Simulation summary

| compound | symmetry | functional | result |
|---|---|---|---|
| AuCu3-type LaSn$_{3}$ | - | r²SCAN | density 7.42 g/cm³; electronic DOS g(E$_{F}$) 0.66 per eV per atom |
| PbSe$_{2}$ | I4/mcm | r2SCAN+rVV10 | density 7.56 g/cm³; decomposition energy (negative if stable) 31 meV atom⁻¹; atomisation energy per atom 3.25 eV per atom |
| NaGe$_{2}$As$_{2}$ | R$\bar{3}$m | r2SCAN+rVV10 | density 4.86 g/cm³; decomposition energy (negative if stable) 54 meV atom⁻¹; atomisation energy per atom 3.28 eV per atom; electronic DOS g(E$_{F}$) 0.29 per eV per atom |
| BaOsO$_{3}$ | Pm$\bar{3}$m | r²SCAN | density 9.55 g/cm³; decomposition energy (negative if stable) 92 meV atom⁻¹; atomisation energy per atom 5.64 eV per atom; electronic DOS g(E$_{F}$) 0.20 per eV per atom |